[r²SCAN+rVV10] a-SiO₂ with an OH site density of 4.1 sites/nm², reaction [C5H8N2]H* + RuO4 → [C5H8N2]ORuO2(OH)* at a full inhibitor layer of 1,3-dimethylimidazol-2-ylidene (bound by IMe + H* → C5H9N2*; 0.7 per nm²), A = 1.45 nm² per cell (remark: not checked against measurements; one patch of a glass that a learned potential made; the slab has a lower form): transition-state energy (relative to the separated reactants) = 0.43 eV, activation barrier (from the adsorbed state) = 1.12 eV, reaction energy (from the separated reactants to the adsorbed products) = -1.96 eV